Computed values

We ran DD-PBE0 on HSE06 geometries on the Al-Cl pair (Al_Si–Cl_C) in 4H-CSi (No. 186) (4H polytype, charge -1, spin 1/2, on the hexagonal site of C and the quasi-cubic site of Si, about C1 symmetry, nucleus: Cl with 2 Si at 2.17 to 2.47 Å and 1 Al at 2.25 Å, part of the defect, 2.47 Å from the atom with the most spin) (remark: the isotropic part lacks core polarization) and found that its Fermi contact term for ³⁵Cl is 39.9 MHz and its A_aniso(³⁵Cl) (A∥ = A_iso + 2A_aniso) is 2.25 MHz.
We ran BEEF-vdW on rev-vdW-DF2 geometries on an ordered monolayer of the carboxylic acid C11H5F17O2 (R-COOH → RCOO* + ½ H2, R = 1H,1H,2H,2H-perfluorodecyl) on clean Nb(110) single-crystal surface (2.61 molecules/nm², 1 per cell) (remark: this kind of calculation missed its lab check; such changes were mostly too negative; a carboxylate has bent over, and binds through its carbon too) and found that its Φ_coated − Φ_uncoated is 0.16 eV.
When intact adsorbed SiH2(NHtBu)2 on bare monoclinic-phase HfO2 (-111) substrate (surface coverage 0.76 nm⁻²) is calculated with r2SCAN on r2SCAN+rVV10 geometries (remark: at best metastable, as a reacted form is lower), the ΔVL on adsorption with respect to the adsorbate-free substrate is -0.74 eV.
When the bond-breaking step CH3CH2I* → CH3CHI* + H* on oxygen-precovered ruthenium (0001), 9.8 O nm⁻² (surface cell area 1.02 nm²) is calculated with r2SCAN+rVV10//rev-vdW-DF2 (remark: the same calculation in rev-vdW-DF2 missed its lab check on clean surfaces' barriers; the layer rearranges into a higher form than its reference, and a lower one may exist), the ETS − EIS, with the adsorbed reactant as initial state is 1.29 eV and the transition-state energy relative to the separately adsorbed products is 0.92 eV.
When gaseous YCl2(OtBu) (name: (tert-butoxo)dichloroyttrium) is calculated with ωB97M-V//ωB97X-D3(BJ), the O 2p character of the orbital vacated on vertical ionization is 58 %, the C 2p character of the orbital vacated on vertical ionization is 24 %, the Cl 3p character of the orbital vacated on vertical ionization is 7 % and the root-mean-square orbital radius r_rms of the electron removed by vertical ionization is 1.8 Å.
When gaseous MoCl4 (name: molybdenum tetrachloride) is calculated with G0W0@ωB97X-D3(BJ)//ωB97X-D3(BJ) (remark: not checked against measurements), the binding energy of occupied level 1 counted down from the HOMO, degenerate levels counted once is 9.2 eV, the binding energy of occupied level 2 counted down from the HOMO, degenerate levels counted once is 11.9 eV, the binding energy of occupied level 3 counted down from the HOMO, degenerate levels counted once is 12.2 eV, the binding energy of occupied level 4 counted down from the HOMO, degenerate levels counted once is 12.9 eV, the binding energy of occupied level 5 counted down from the HOMO, degenerate levels counted once is 13.3 eV and the binding energy of occupied level 6 counted down from the HOMO, degenerate levels counted once is 14.0 eV.
When the Cl-H pair (Cl_O–H_i) in Cu2O (No. 224) (charge state -2, C1 symmetry) is calculated with PBEsol at r2SCAN's lattice (remark: the structure may be metastable in r2SCAN), the shortest H–Cu bond length at the defect is 1.560 Å.
We ran r2SCAN+rVV10 on the reaction Al-N + NH3 → Al-NH2 + H-N of one molecule with one Al-N bond in Al3O3N glass (for cleavage of one typical Al–N bond of length 1.92 Å, Al center bound to 2 O and 2 N, departing N bound to 4 Al, angles at N of 100°, 101° and 113° to the bond) (remark: this method missed its lab check on reaction energies; a learned potential made the glass; other bonds change too; the search is unsure in glasses with a metal; includes a lasting rearrangement of the glass) and found that its free energy change of the reaction at 25 °C with every gaseous species at 1 bar is 2.34 eV, its free energy change of the reaction at 400 °C with every gaseous species at 1 bar is 3.03 eV and its free energy change of the reaction at 900 °C with every gaseous species at 1 bar is 3.90 eV.
When the Be-vacancy pair (Be_Ga–V_As) in AsGa (charge -1, spin 1/2, about Cs symmetry, nucleus: As with 4 Ga at 2.44 to 2.49 Å, 2.49 Å from the atom with the most spin, mean of 2 alike) is calculated with DFT-HSE06 (remark: this charge is never the stable one; the isotropic part lacks core polarization; in a test radical the isotropic part was over 25% off the all-electron value), the ⁷⁵As isotropic hfcc is 125 MHz and the ⁷⁵As anisotropic hyperfine constant b (A∥ = a + 2b) is 16.8 MHz.
When the F-Li pair (F_O–Li_Zn) in GaInO4Zn (No. 10) (ordered cations, at the O site with nearest neighbours 3 In + 1 Zn (d_avg = 2.12 Å), spin moment 2 μB in the +2 charge state and 1 μB in the +1 charge state) is calculated with DD-r2SCAN, the (+2/+1) level relative to the valence band maximum is 0.55 eV and the (+2/+1) level's depth below the conduction band minimum is 3.54 eV.
When Ti dissolved interstitially in amorphous silicon nitride SiN:H with 20% H (q = +4, midgap Fermi level, mean over the most stable site in each supercell) is calculated with r2SCAN+rVV10 on r2SCAN geometries (remark: not checked against measurements; the glass is a bond-switching model), the E_sol (ref. bulk Ti) is 4.84 eV and the incorporation energy relative to an isolated Ti atom is -0.04 eV.
When an O atom (bonded to 2 Ga and 1 Zn at 1.82 to 1.93 Å) in amorphous Ga-Zn mixed oxide with a molar Ga-to-Zn ratio of 5:1 (defect-free quenched configuration #4) is calculated with HSE06 on r2SCAN geometries (remark: such values missed their lab check; a learned potential made the glass), the C_Q (e²qQ/h) of ¹⁷O is 5.89 MHz.
When a shorted capacitor of polar (Pca21) ZrO2 (001) between Re(0001) electrodes (8 cation planes thick, hcp Re strained to fit the film, abrupt single-domain model, polarization counted from cubic fluorite) is calculated with TASK on r2SCAN+rVV10 geometries (remark: the same calculation in HSE06 missed its lab check; the electrode is strained by up to 6.0%), the electron injection barrier at the electrode from which the polarization points away is 1.68 eV, the electron barrier height for polarization directed toward the interface is 2.66 eV, the p-type SBH (polarization away from the interface) is 3.47 eV and the p-type Schottky barrier with polarisation pointing towards the interface is 2.48 eV.
When the gas-phase reaction MoOCl4 + Si(OOH)(OSiH3)3 → Mo(OOSi(OSiH3)3)(OH)Cl4 (second reactant: a molecular model of a hydroperoxide; surface modeled: silica) is calculated with PBE0-D3(BJ)//ωB97X-D3(BJ) (remark: not checked against measurements; the new group bends back onto the metal, which a surface may not allow), the enthalpy of reaction at 298 K is 27.2 kJ mol⁻¹.
When one Ar atom in amorphous SiO_x (x = 1.5) in a supercell of composition Si44O66 (at one cell's bottleneck, in a ring of 6 Si and 6 O atoms, centred 1.95 Å from the nearest atom of the undisturbed glass, closest contact Ar to O 2.48 Å) is calculated with r2SCAN+rVV10 (remark: the glass is a bond-switching model), the length of the diffusive jump over the energy barrier is 6.3 Å, the max net atomic shift over the hop (glass atoms only) is 0.1 Å, the ETS − E(shallower site) for that single hop at coarser settings is 2.29 eV and the ETS − E(deeper site) for that single hop at coarser settings is 2.43 eV.
When [Zr(C4H3O6)(OH)2(H2O)2]⁻(aq) (distorted pentagonal bipyramidal, singlet, ligand bound by 1 alcohol O, 1 alcohol OH and 1 carboxyl O, protonated at coordinated alcohol O; ligand, in any protonation state: L-tartrate) is calculated with B3LYP-D4/C-PCM with no outer waters, the highest vibrational wavenumber in the harmonic approximation is 3836 1/cm.
We ran RPBE on rescaled r2SCAN geometries on a freestanding 5.08-nm-thick (100)-oriented thin film of NTi (No. 225) (24-layer slab) (remark: not checked against measurements) and found that its per-atom excess energy E_exc vs. bulk (0 K) is 0.024 eV/atom and its energy relative to bulk, normalised to the nominal surface area (T = 0 K) is 1.01 J m⁻².
When SiH2Cl2* → SiH2Cl* + Cl* on the Si-terminated NbSi2(10-12) surface with 3.9 N(CH3)2/nm² preadsorbed (surface cell area 1.53 nm²) is calculated with RPBE//rev-vdW-DF2 (remark: the barrier may be far too high, as the path may not begin at the reactant's lowest pose; the layer rearranges into a higher form than its reference, and a lower one may exist; getting through the layer probably has a higher barrier; the saddle is mainly another motion than the bond's breaking; further bonds break past the saddle), the saddle-point energy with respect to the gaseous reactant is 1.48 eV.
We ran DFT-r2SCAN on the hcp Ru(0001) / bcc Mo(001) junction (listed from the bottom up, matched at 5:3 surface cells, strained by up to 2.6%, each crystal's close-packed rows turned from the last one's by 14°) (remark: an idealized interface; the two crystals' first layers interlock; a lower structure may exist) and found that its interplanar spacing across the interface between the lower Ru and upper Mo crystals is 0.32 Å.
We ran transition-state theory on r2SCAN+rVV10 on an isolated Zn adatom on Al(111) (remark: this method missed its lab check on barriers; only a scale, as the barrier is under 3 kT) and found that its site-to-site jump frequency per path along the easiest direction at 25 °C is 1.4e+11 s⁻¹, its site-to-site jump frequency per path along the easiest direction at 100 °C is 2.2e+11 s⁻¹, its site-to-site jump frequency per path along the easiest direction at 250 °C is 3.9e+11 s⁻¹ and its site-to-site jump frequency per path along the easiest direction at 400 °C is 5.3e+11 s⁻¹.
We ran binary-encounter-Bethe (BEB) theory on G0W0 levels//ωB97X-D3(BJ) on gaseous AlOBr (name: bromooxoaluminium) (remark: not checked against measurements) and found that its total electron impact ionisation cross-section at 100 eV is 8.35 Å², its total electron impact ionisation cross-section at 200 eV is 6.48 Å², its total electron impact ionisation cross-section at 500 eV is 3.74 Å² and its total electron impact ionisation cross-section at 1000 eV is 2.25 Å².
We ran binary-encounter-Bethe (BEB) theory on G0W0 levels//ωB97X-D3(BJ) on gaseous SnClBr3 (name: tribromochlorotin) (remark: not checked against measurements) and found that its total electron impact ionisation cross-section at 12 eV is 0.387 Å², its total electron impact ionisation cross-section at 15 eV is 3.51 Å², its total electron impact ionisation cross-section at 20 eV is 8.59 Å², its total electron impact ionisation cross-section at 30 eV is 14.7 Å², its total electron impact ionisation cross-section at 50 eV is 18.8 Å² and its total electron impact ionisation cross-section at 70 eV is 19.0 Å².
We ran HISS on substitutional Bi on the Y site (Bi_Y) in cubic O3Y2 (No. 206) (6-fold O-coordinated Y site, mean distance 2.28 Å, total magnetic moment 1 μB for q = -3 and 0 μB for q = -4) (remark: one charge is never the lowest (negative U); it has rearranged away from the named sites; the same atoms are lower as another defect; such values missed their lab check) and found that its E_abs for electron photoemission to the conduction band from q = -4 (vertical) is 1.64 eV.
When the reaction Ga* + F* + Ga(NMe2)3(g) → Ga(NMe2)* + GaF(NMe2)2(g) at a top Ga atom (originally bonded to 3 N and 3 F) on GaN(0001) with 75 % F coverage relative to top-layer Ga (1.40 nm² surface cell) is calculated with rev-vdW-DF2//r2SCAN+rVV10 (remark: not checked against measurements; the polar slab has an unscreened field), the ligand-uptake reaction energy is -0.79 eV.